wurtzite AlN with Ca on 8.33% of the cation sites and Zr on 8.33% of the cation sites, (0001) film at -1% biaxial strain, one quasi-random Al40Ca4Zr4N48 cell; DFT (LDA) (remark: the same calculation in r2SCAN+rVV10 missed its lab check); ion-clamped dielectric constant perpendicular to c: 5.03; high-frequency relative permittivity ε_∞ along c: 5.29
wurtzite GaN with 8.33% Zn and 8.33% Ti on the cation sublattice, (0001) film at +2% biaxial strain, one quasi-random Ga40Zn4Ti4N48 cell; r²SCAN+rVV10 (remark: this method missed its lab check); ion-clamped dielectric constant perpendicular to c: 5.91; high-frequency relative permittivity ε_∞ along c: 6.12
wurtzite AlN with Mg on 16.7% of the cation sites and Ti on 16.7% of the cation sites, (0001) film at 0% biaxial strain, one quasi-random Al32Mg8Ti8N48 cell; DFT (LDA) (remark: the same calculation in r2SCAN+rVV10 missed its lab check); ion-clamped dielectric constant perpendicular to c: 5.35; high-frequency relative permittivity ε_∞ along c: 5.73
wurtzite GaN with Lu on 16.7% of the cation sites, (0001) film at +2% biaxial strain, one quasi-random Ga40Lu8N48 cell; DFT (LDA) (remark: the same calculation in r2SCAN+rVV10 missed its lab check); ion-clamped dielectric constant perpendicular to c: 6.12; high-frequency relative permittivity ε_∞ along c: 6.20
wurtzite AlN with Zn on 4.17% of the cation sites and Ti on 4.17% of the cation sites, stress-free, one quasi-random Al44Zn2Ti2N48 cell; DFT-PBEsol (remark: the same calculation in r2SCAN+rVV10 missed its lab check); ion-clamped dielectric constant perpendicular to c: 4.80; high-frequency relative permittivity ε_∞ along c: 5.10
wurtzite-type AlN with lutetium substituted on 8.33% of the cation sites, (0001) film at -1% biaxial strain, one quasi-random Al44Lu4N48 cell; DFT (r2SCAN) (remark: the same calculation in r2SCAN+rVV10 missed its lab check); ion-clamped dielectric constant perpendicular to c: 4.38; high-frequency relative permittivity ε_∞ along c: 4.58
Si,C-codoped wurtzite Al₀.₆₇Sc₀.₃₃N with 4.17% of the cation sites occupied by Si and 4.17% of the anion sites by C, stress-free, one quasi-random Al30Sc16Si2C2N46 cell; DFT-PBEsol (remark: the same calculation in r2SCAN+rVV10 missed its lab check); ion-clamped dielectric constant perpendicular to c: 5.56; high-frequency relative permittivity ε_∞ along c: 5.93
wurtzite Al0.83Sc0.17N with Ga on 33.3% of the cation sites, stress-free, one quasi-random Al24Ga16Sc8N48 cell; DFT (LDA) (remark: the same calculation in r2SCAN+rVV10 missed its lab check); ion-clamped dielectric constant perpendicular to c: 5.30; high-frequency relative permittivity ε_∞ along c: 5.50
wurtzite GaN with In on 16.7% of the cation sites, (0001) film at -3% biaxial strain, one quasi-random Ga40In8N48 cell; DFT (LDA) (remark: the same calculation in r2SCAN+rVV10 missed its lab check); ion-clamped dielectric constant perpendicular to c: 5.81; high-frequency relative permittivity ε_∞ along c: 6.28
AlN (wurtzite), Sc content 50% of all cation sites, Sc in alternate (0001) layers only, stress-free, Al24Sc24N48 cell; hybrid DFT (HSE06) (remark: the same calculation in r2SCAN+rVV10 missed its lab check); ion-clamped dielectric constant perpendicular to c: 5.11; high-frequency relative permittivity ε_∞ along c: 5.07
wurtzite ZnO doped with Ga (4.17% of cation sites), charge-compensated by cation vacancies (2.08% of cation sites), stress-free, one quasi-random Zn45Ga2O48 cell; r²SCAN+rVV10 (remark: this method missed its lab check); ion-clamped dielectric constant perpendicular to c: 4.32; high-frequency relative permittivity ε_∞ along c: 4.37
wurtzite-type AlN with lanthanum substituted on 16.7% of the cation sites, (0001) film at 0% biaxial strain, one quasi-random Al40La8N48 cell; DFT (r2SCAN) (remark: the same calculation in r2SCAN+rVV10 missed its lab check); ion-clamped dielectric constant perpendicular to c: 5.10; high-frequency relative permittivity ε_∞ along c: 5.22